formula, system, functional, remark, initial-state oxygen 1s core-electron binding energy minus its mean value in the film without defects [eV], "initial-state contribution to the O 1s binding energy shift, referenced to the same atom with no defect present [eV]"
amorphous InGaZnO4, "O atom (bonded to 2 In and 1 Ga; 2.60 Å from the defect) at an O vacancy holding two H (charge 0; as two H on metals; the missing O was bonded to 2 In and 1 Ga; nearest metals In at 2.0 Å, Ga at 2.0 Å, In at 2.9 Å, Ga at 3.6 Å and Ga at 3.9 Å)", r2SCAN, not checked against measurements; a learned potential made the glass; includes a lasting rearrangement of the glass; with the core hole its sign may differ, -0.41, -0.11